optB88-vdW//rev-vdW-DF2 gives the dissociation step O₂(a) → 2 O(a) over Rh(111) with an adlayer of 9.9 CO per nm² (lateral cell area: 1.01 nm²) (remark: the same calculation in rev-vdW-DF2 missed its lab check on clean surfaces' barriers; any barrier to entering the layer is left out) an E_a,app (from the gas-phase reactant) of -0.94 eV.

rev-vdW-DF2 gives an ordered monolayer of the thiol C6HF5S (R-SH → RS* + H*, R = pentafluorophenyl, H* on a surface anion) on bare (101̄0)-oriented AlN surface (areal density 4.32 nm⁻², 2-molecule supercell) (remark: this kind of calculation missed its lab check; such changes were mostly too negative) a ΔΦ (vacuum level shift, no band bending) of 1.02 eV.

HSE06 hybrid DFT gives a Ga dangling bond with three N back-bonds plus an added Br atom near the interface between Si₃N₄ and the polar faces of GaN (0.6 Å from the Si₃N₄/Ga-face GaN(0001) interface (interface 1), on the GaN side) (remark: one site in one model; the passivant also bonds to other atoms) a M_tot (spin) for charge state 0 of 0.00 Bohr magnetons, a d(Br–Ga), shortest bond of the Br atom, q = 0 of 2.275 Å and an IAO partial charge on Br (charge state 0) of -0.02 e.

ωB97M-V/SMD//B3LYP-D4 predicts that the OH⁻-mediated scission of the Si–O bond of the SiGe cluster model Si(GeH₃)₃-OH in water (3 additional explicit water molecules, 1 M etchant, associative mechanism) (remark: this method missed its lab check) has a Gibbs free energy barrier at 25 °C (largest rise from the reactants or any preceding minimum) of 54.0 kJ/mol, a log10 of the reaction rate per bond in 1/s from the Eyring equation at 25 °C with 1 M etchant of 3.3 and a log10 k_Eyring (second order, per bond, k in L mol⁻¹ s⁻¹, dilute limit, 25 °C) of 6.1.

HSE06 on r²SCAN geometries predicts that an O atom (bonded to 3 In and 1 Zn; 2.76 Å from the defect) at an O vacancy holding one H (charge -1; as H on metal; the missing O was bonded to 3 In; nearest metals In at 1.7 Å, In at 1.9 Å, In at 2.2 Å, In at 3.3 Å and In at 3.7 Å) in amorphous In-Zn oxide (In:Zn = 2:1) (remark: such values missed their lab check; a learned potential made the glass; it may ionize in a larger cell; metals trap two of the electrons, and in HSE06 such forms are almost never as stable as charge +1) has a ¹⁷O quadrupolar coupling constant C_Q of 2.58 MHz.

HSE06 hybrid DFT gives Hf substitutional at the Se site of freestanding single-layer 2H-MoSe₂ (remark: such values missed their lab check) a (+1/0) charge transition level above the VBM of 0.22 eV, a (+1/0) charge transition level below the CBM of 1.76 eV and a CTL (+1/0) w.r.t. vacuum of -5.51 eV.

harmonic transition-state theory on optB88-vdW//rev-vdW-DF2 gives SiHCH₃(ads) → SiCH₃(ads) + H(ads) on Si-terminated Mo₅Si₃(110) (remark: the same calculation in rev-vdW-DF2 missed its lab check on barriers) a lg(k_fwd/s⁻¹) at 200 °C of 9.7, a lg(k_fwd/s⁻¹) at 300 °C of 10.2, a lg(k_fwd/s⁻¹) at 400 °C of 10.6 and a lg(k_rev/s⁻¹) at 300 °C, site-normalised, unit coverages of 7.0.

rev-vdW-DF2//r²SCAN+rVV10 gives the etch step (*NH)SiF(CH3)2 + HCl(g) → *NH2 + SiClF(CH3)2(g) (HCl breaking the last Si-N back bond) on hydroxylated (101) face of α-cristobalite (SiO₂) bearing 4.9 Q³ silanols per nm² (1.63 nm² slab model) (remark: not checked against measurements) a reaction energy from separated reactants to separated products of -0.12 eV, an energy change on forming the adsorbed products from the separated reactants of -0.56 eV and an E_des of the gaseous product of 0.44 eV.

r2SCAN meta-GGA predicts that Ga at an Zr site in a-ZrB₂ (averaged over the different sites) (remark: not checked against measurements; a learned potential made the glass; some hops differ from the host atom's; only 2 sites gave a value; sites were chosen for an easy hop of the host's atom) has an E_a(vacancy hop) − E_a(Zr self-hop), from barrier difference minus vacancy binding of -0.83 eV.

LAK on r²SCAN geometries gives a Zn atom (neighbours O at 1.91, 1.94, 2.16 and 2.26 Å; nearest metal Zn at 2.87 Å; 1.75 Å from the defect) at an O vacancy (charge +2; the missing O was bonded to 3 In and 1 Zn; nearest metals Zn at 1.8 Å, In at 2.5 Å, In at 2.7 Å, In at 2.7 Å and Zn at 3.0 Å) in amorphous oxide of In and Zn in the atomic ratio 1:1 (remark: such values missed their lab check; a learned potential made the glass; includes a lasting rearrangement of the glass) a ⁶⁷Zn quadrupole coupling constant (C_Q) of 44.8 MHz and an electric field gradient asymmetry parameter of 0.76.

LAK on r²SCAN geometries predicts that Sb-substituted Zn₂SnO₄ (P₄₁₂₂) (6.25% Sn-site substitution, [Sb] = 7.7×10²⁰ cm⁻³) (periodic dopants in charge state q = 0, undoped lattice parameters from r2SCAN, w/o SOC) (remark: not checked against measurements) has a shift of the lowest VBM sublevel (doped − undoped) of -0.243 eV, a weight of the lowest split VBM level in the spectral function of 9 %, a dopant-induced energy shift of the second-lowest-lying state split from the valence-band edge of -0.009 eV and a share of the valence-band-edge spectral weight in the second-lowest split level of 90 %.

r2SCAN meta-GGA gives a vacant O site with H and F introduced, near the interface of amorphous Al₂O₃ on amorphous SiO₂ (0.6 angstroms inside the Al₂O₃ (amorphous) from interface 1) (remark: one site in one model; this method missed its lab check) an O–H separation at charge state +2 of 0.969 Å, a ν̃_harm(O-H), charge state +2 of 3674 cm^-1, an O-H stretching-mode wavenumber including anharmonicity, charge state +2 of 3490 cm^-1, a harmonic O-D stretch wavenumber at charge state +2 of 2675 cm^-1 and an O-D stretch frequency including anharmonicity, defect charge +2 of 2576 cm^-1.

HSE06 on r²SCAN geometries predicts that an O atom (bonded to 3 Ga; 3.44 Å from the defect) at interstitial H (charge +1; as a hydroxyl; nearest metals Ga at 2.4 Å, Ga at 2.5 Å, Ga at 2.9 Å, Ga at 3.1 Å and Zn at 3.3 Å) in amorphous oxide of Ga and Zn in the atomic ratio 5:1 (remark: such values missed their lab check; a learned potential made the glass) has a ¹⁷O quadrupolar coupling constant C_Q of 6.36 MHz.

r²SCAN molecular dynamics predicts that one impact of a neutral 25 eV Ar atom on Cl/Si(100)-(2×1) at 1 ML, one Cl on every dimer atom, with 6.8 per nm² of the Cl exchanged for F (θ = 0°, impact point 0.1 Å from the uppermost Si atom, impact parameter 0.59 Å to an F at +1.5 Å and 0.10 Å to an Si at 0 Å relative to the top, T_s = 0 K, depth positive below the highest host atom, negative above) (remark: one trajectory, not a mean) has a potential energy gained by the system at time 63.8 fs of 8.29 eV, a potential energy gained by the system at time 104.9 fs of 12.53 eV, a potential energy gained by the system at time 146.2 fs of 17.10 eV, a potential energy gained by the system at time 215.2 fs of 14.19 eV, a potential energy gained by the system at time 248.2 fs of 13.57 eV and a potential energy gained by the system at time 290.2 fs of 10.19 eV.

HSE06 ΔSCF on r²SCAN+rVV10 geometries predicts that an N atom (in C8H25N4Zr; bonded to H, 2 C and Zr) of reacted Zr(NMe2)4 (turned into C8H25N4Zr (with H from the slab, on O)) on amorphous Al₂O₃ with 7.2 OH groups/nm² (surface concentration Γ = 0.45 nm⁻²) (remark: not checked against measurements; one small patch, and a learned potential made the glass; the surface is metastable, as it has a lower form; other products may be lower) has a N 1s core-level shift relative to N bonded to 2 C and Zr in gas-phase Zr(NMe2)4 of 1.61 eV.

transition-state theory on RPBE//r²SCAN+rVV10 predicts that the reaction AsH3(g) → AsH2* + H* (dissociative adsorption; AsH2 goes to the Ga atom and H to the N atom) at two top atoms that face each other across a trough (bare Ga and bare N) on clean GaN(10-10) (1.32 nm² cell) (remark: r2SCAN+rVV10 missed its lab check on barriers) has a log rate (base 10, s⁻¹ per free site) with the gas at 1 Torr as the initial state, at 1100 °C of 2.6.

HSE06 hybrid DFT predicts that Ge_Hf point defect close to the interface of amorphous HfO₂ on amorphous SiO₂ (7-coordinated site (all O) in amorphous HfO₂, 0.1 Å away from interface 2) (remark: one site in one model; this method missed its lab check) has an isotropic HFCC (17O) of the atom with the largest spin population, charge state +1 of -53.5 MHz.

r²SCAN+rVV10 predicts that Nb_5/θ-TaN(0001)-Ta (clean surface, Ta-terminated) (lowest-lying isomer found, unreacted with the support) (remark: this method missed its lab check; the program warned about an electronic state; the slab's magnetism may be an artefact) has a −E_form per atom of the adsorbed cluster, relative to isolated adatoms (positive = stable) of 0.34 eV, a dissociation energy for loss of one atom as an isolated adatom of 0.35 eV, an E_f/atom, referenced to the bulk metal of 0.28 eV, a per-atom atomisation energy of the adsorbed cluster into gas-phase atoms, leaving the clean slab of 6.48 eV and an energy to split into supported clusters of 3 and 2 atoms of 0.49 eV.

DFT (PBEsol) predicts that the band of the rock of NH2 bonded to Si (2 modes per cell) at the reacting site after the step N-H* + SiPh(OMe)3 → N-SiPh(OMe)2* + MeOH on β-Si3N4(0001) with 6.0 NH2 and 6.0 NH per nm² (1.5 nm² cell) (remark: not checked against measurements; the product may have lower forms) has a per-cell infrared absorption intensity for light polarized normal to the surface of 15 km/mol.

r²SCAN molecular dynamics gives the recoil ejection of Cl from the surface of initially bare amorphous InGaZnO₄, then with 1.7 HCl per nm² added (1.16 nm² slab at 0 K, Cl launched at 5.158 eV along the outward normal from 0.61 Å below the top atom, 1 bond to substrate Ga, single run) (remark: a learned potential made the glass) an upward displacement of the Cl atom at 115.3 fs of 3.52 Å.

DD-PBE0 on HSE06 geometries gives Ga on Ge's site next to Si on Ge's site in rutile GeO2 in P42/mnm (charge 0, spin 1/2, about Cs symmetry, nucleus: Ge with 6 O at 1.87 to 1.92 Å, 4.27 Å from the atom with the most spin, mean of 2 alike) (remark: the isotropic part lacks core polarization) an isotropic hyperfine coupling A_iso of the ⁷³Ge nucleus of 1.80 MHz and an anisotropic ⁷³Ge hyperfine coupling constant b (A∥ = a + 2b) of -0.10 MHz.

r²SCAN+rVV10 predicts that the reaction Ti-O + HBr → Ti-Br + H-O of one molecule with one Ti-O bond in TiO₂ in non-crystalline form (prior to gas exposure, at one typical 1.74 Å bond between the Ti to be attacked (bound to 6 O) and the leaving O (bound to 2 Ti, bond angle 165°)) (remark: a learned potential made the glass) has a Bader atomic charge Q of the attacked titanium centre of 2.33 e and a Bader charge on the leaving O atom of -1.06 e.

r2SCAN meta-GGA predicts that a defect pair of Hf-site Al and O-site N (Al_Hf–N_O) in orthorhombic HfO₂ (hafnium oxide) in Pca2₁, #29 (charge +3, at a 3-fold site of O, C1 symmetry, local vibrational mode: the highest of 2) (remark: its lab check passed, but had no case like this) has a harmonic vibrational wavenumber of 1163 cm^-1, a ν̃_harm (¹⁴N → ¹⁵N at the defect's N) of 1140 cm^-1 and a harmonic vibrational frequency with ¹⁸O substituted for ¹⁶O at an O site 1.34 Å from the defect N atom of 1146 cm^-1.

DD-r²SCAN gives a defect pair of Zr-site Sc and Zr-site Ta (Sc_Zr–Ta_Zr) in baddeleyite (zirconia) (most favourable atomic arrangement for each defect charge) (remark: not checked against measurements) a minimum principal component of the elastic dipole tensor for q = 0 (positive = expansive) of -8.7 eV, a middle principal value of the elastic dipole tensor P_ij at q = 0 (positive = expands the crystal) of -6.1 eV and a highest principal component of the elastic dipole tensor, P_max (charge state 0, positive for expansion of the host) of -4.4 eV.

rev-vdW-DF2//r²SCAN+rVV10 predicts that NO adsorbed on single-layer WSe₂ without a substrate (non-dissociative adsorption, θ = 0.66 nm⁻²) (remark: not checked against measurements) has an adsorption energy, defined as E(adsorbate/surface) − E(surface) − E(free adsorbate) of -0.13 eV.

harmonic transition-state theory on optB88-vdW//rev-vdW-DF2 gives the reaction CF3C(O)2CHC(CF3)O* → hfac* + O* on Ir(100) (hfac: hexafluoroacetylacetonate) (remark: the same calculation in rev-vdW-DF2 missed its lab check on barriers) a lg(k_fwd/s⁻¹) at 200 °C of 9.5, a lg(k_fwd/s⁻¹) at 300 °C of 10.0, a lg(k_fwd/s⁻¹) at 400 °C of 10.4 and a lg(k_rev/s⁻¹) at 300 °C, site-normalised, unit coverages of 3.7.

RPBE gives a single Au atom adsorbed at an A-type, square-microfaceted step of Ru(0001) (remark: the same calculation in r2SCAN+rVV10 missed its lab check on metal adatoms) an adsorption energy at the base of the step, with respect to an isolated atom (negative means binding) of -3.258 eV.

PBEsol on HSE06 geometries gives a defect pair of O-site C and In-site Ga (C_O–Ga_In) in bixbyite indium oxide (charge +3, spin 1/2, on the In site with 6 O at a mean 2.19 Å, about C1 symmetry, nucleus: In with 5 O at 2.06 to 2.17 Å, 3.53 Å from the atom with the most spin) (remark: probably depends on the cell's size) a C_Q(¹¹⁵In) of 69.7 MHz and a spin density integrated over the atom's Voronoi cell of 0.032 electrons.

ωB97M-V/SMD//B3LYP-D4 predicts that the intermediate state in Ge-O bond cleavage by F⁻(aq) in GeO₂ modeled as the cluster Ge(OH)₃-OGe(OH)₃ (6 further explicit waters, etchant at 1 mol/L, associative path; at this point: adduct) has a WBI of the Ge–O bond to the leaving group of 0.57, an IAO atomic charge at the Ge centre of 1.76 e, an IAO charge q(O) of the leaving atom of -0.94 e and a Wiberg bond order of the new Ge–F bond of 0.47.

DD-RSH-CAM predicts that Mg-site Sb (Sb_Mg) in magnesium aluminate spinel has a zero-phonon line for electron capture in charge state +2 of 4.91 eV, a reorganization energy for electron capture by the q = +2 defect of 1.42 eV, a mean energy of the phonons coupled to electron capture by a center of charge +2 of 89 meV, a lower-bound Huang-Rhys factor for capture of an electron by the defect with charge +2 of 15.9, a classical barrier height E_b for radiationless electron capture at defect charge +2 of 2.15 eV and a PL peak position for radiative electron capture by the +2 charge state of 3.49 eV.

ωB97M-V//ωB97X-D3(BJ) gives the gas-phase dissociation NbF4(NEtMe) → NbF4 + NEtMe (remark: not checked against measurements) a ΔE_diss(0 K) of 2.98 eV.

r2SCAN meta-GGA gives an O atom (bonded to 3 Zn; 3.08 Å from the defect) at an O vacancy holding one H (charge +1; as H on metal; the missing O was bonded to 2 Ga and 1 Zn; nearest metals Ga at 1.8 Å, Zn at 2.0 Å, Ga at 2.8 Å, Ga at 3.5 Å and Ga at 3.6 Å) in amorphous oxide of Ga and Zn in the atomic ratio 1:1 (remark: such values missed their lab check; a learned potential made the glass) a ¹⁷O quadrupolar coupling constant C_Q of 3.12 MHz and an electric field gradient asymmetry parameter of 0.76.